HSE06 predicts that I on Se's site in Ge4SeS3 (space group P-1) (an ordered alloy) has a d_NN(I–Ge) at q = +1 of 2.80 Å, an I displacement from the ideal lattice site, charge state +1 of 0.05 Å, a d_NN(I–Ge) at q = -1 of 2.74 Å and an I displacement from the ideal lattice site, charge state -1 of 0.09 Å.